Computed values

Compound	Space group	Functional	Result
InLa2MgN	P4/mmm, No. 123	DFT-r2SCAN	electrons per atom (filled shells, La 5d) 2.0; band centre from the Fermi level (filled shells, La 5d) -2.07 eV; electrons per atom (filled shells, La 4f) 0.2; band centre from the Fermi level (filled shells, La 4f) -1.77 eV; electrons per atom (filled shells, In 5s) 1.2; band centre from the Fermi level (filled shells, In 5s) -5.24 eV
Cl3FH2K6	C2/m, No. 12	r2SCAN+rVV10	electrons per atom (filled shells, F 2p) 5.8; band centre from the valence band top (filled shells, F 2p) -2.92 eV
RuIrGe2	Pmc21	DFT-r2SCAN	electrons per atom (filled shells, Ru 4d) 7.5; band centre from the Fermi level (filled shells, Ru 4d) -2.43 eV; electrons per atom (filled shells, Ir 5d) 8.0; band centre from the Fermi level (filled shells, Ir 5d) -3.30 eV; electrons per atom (filled shells, Ge 4s) 1.3; band centre from the Fermi level (filled shells, Ge 4s) -9.39 eV
AuCuInZr	F-43m, No. 216	DFT-r2SCAN	electrons per atom (filled shells, In 5s) 1.2; band centre from the Fermi level (filled shells, In 5s) -7.06 eV; electrons per atom (filled shells, In 5p) 2.7; band centre from the Fermi level (filled shells, In 5p) -3.75 eV